Computed values

Formula & Space group & System & Method & Remark & CBM depth below vacuum [eV] \\
\hline
Nd₂Pt₂O₇ & Fd3̄m, No. 227 & (331) surface, terminated by 2 O over O, from the bulk band edges & r2SCAN meta-GGA & 4f levels left out & 4.07 \\
Na₂TeO₃ & P2₁/c, No. 14 & (100) surface, terminated by O over Na₂TeO, from the bulk band edges & HSE06 hybrid DFT & - & 0.89 \\
SrNiO₃ & P6₃mc, No. 186 & (213̄0) surface, terminated by O over O, Sr and O, from the bulk band edges & r2SCAN+U & - & 4.20 \\
ZrSe₃ & P2₁/m, No. 11 & (101̄) surface, terminated by Se over 2 Se, from the bulk band edges & r2SCAN+rVV10 & - & 4.74 \\